crystal  space group  system  method  remark  result
monoclinic hafnium oxide  P2_1/c, No. 14  interstitial Ta atom, N↑ − N↓ equivalent to 1 μB at q = +4 and 0 μB at q = +3  DD-r²SCAN  the spin is unsure; an unsure charge correction; the host also self-traps holes; such values missed their lab check  emission linewidth at 0 K for hole capture by the +3 charge state 0.49 eV
wurtzite gallium nitride  -  F–vacancy complex (F(N)–Vac(Ga)), N↑ − N↓ equivalent to 1 μB at q = +2 and 2 μB at q = +1  HISS  the spin is unsure; may be a broken-symmetry spin state; such values missed their lab check  emission linewidth at 0 K for electron capture by the +2 charge state 0.41 eV
β-silicon nitride  P6_3/m, No. 176  interstitial C atom, total magnetization (μB): 1 for q = -3, 0 for q = -4, metastable minimum for q = -3  HISS  one charge is never the lowest (negative U); the same atoms are lower as another defect; an unsure charge correction; such values missed their lab check  emission linewidth at 0 K for hole capture by the -4 charge state 0.71 eV
α-quartz silica  -  interstitial Fe atom, total magnetization (μB): 3 for q = -1, 2 for q = -2, metastable minimum for q = -1  DD-r²SCAN  such values missed their lab check  emission linewidth at 0 K for hole capture by the -2 charge state 0.54 eV
4H-silicon carbide  -  interstitial Mo atom, N↑ − N↓ equivalent to 3 μB at q = +3 and 2 μB at q = +2  HSE06  the spin is unsure; such values missed their lab check  emission linewidth at 0 K for electron capture by the +3 charge state 0.35 eV
diamond cubic silicon  -  interstitial Cu atom, N↑ − N↓ equivalent to 0 μB at q = +1 and 1 μB at q = 0  DD-r²SCAN  such values missed their lab check  emission linewidth at 0 K for electron capture by the +1 charge state 0.04 eV; emission linewidth at 0 K for hole capture by the 0 charge state 0.04 eV